Computed values

| Crystal | System | Method | Remark | Result |
|---|---|---|---|---|
| clean m-HfO2(001) | Si atom (bonded to N and 3 C; Si-N 1.75 Å, Si-C 1.86 to 1.88 Å) of intact adsorbed SiMe3(NHSiMe3), adsorbate coverage of 0.95 per nm² | r2SCAN ΔSCF on r2SCAN+rVV10 geometries | its lab check passed, but had no case like this; the surface is metastable, as it has a lower form; at best metastable, as a reacted form is lower; a bond of the surface opens | Si 2p3/2 core-level binding energy (CLBE, from the surface's pre-adsorption vacuum level, aligned to one measured peak) 105.83 eV |
| amorphous InGaZnO4 slab bearing 6.9 OH per square nanometer of surface | band of the bend of OH bonded to Ga and In (mixed with the Si-O stretch of O bonded to Ga and Si; one mode per cell) at the reacting site after the step O-H* + O-SiH3* → (O)2SiH2* + H2 (earlier: SiH3(NiPr2) binds at O-H and loses NiPr2 as HNiPr2), 1.2 nm² surface cell | GGA-PBEsol | such values missed their lab check in r2SCAN+rVV10; one small patch, and a learned potential made the glass; the product may have lower forms | harmonic frequency 927 cm-1 |
| wurtzite gallium nitride | W_Ga, q = +1, spin state 2S = 2 | HSE | from a small supercell, whose images affect the defect strongly | distance between W and its 3 nearest N neighbours 1.98 Å; W–N bond-stretching stiffness for each of the 3 N atoms closest to W 14.1 eV/Å²; interatomic distance r(W–N) to the 4th closest N atom 2.03 Å; W–N stretching force constant for the 4th nearest N atom 11.8 eV/Å² |
| reaction Ni(acac)2* → Ni(acac)* + acac* on Ni/Si-terminated NiSi(111) precovered with 5.2 Cl per nm² | 1.54 nm² cell, acac: acetylacetonate | harmonic transition-state theory on rev-vdW-DF2 | this method missed its lab check on clean surfaces' barriers; the layer rearranges into a higher form than its reference, and a lower one may exist; the search may have missed a lower arrangement of the layer; a lower path may have been missed; any barrier to entering the layer is left out; the saddle is mainly another motion than the bond's breaking; may be too fast, as any rise to the separated fragments isn't counted; DFT didn't follow the whole path | log10 of the unblocked reaction probability per gas-surface encounter at 300 °C (no blocking by the layer) -0.7 |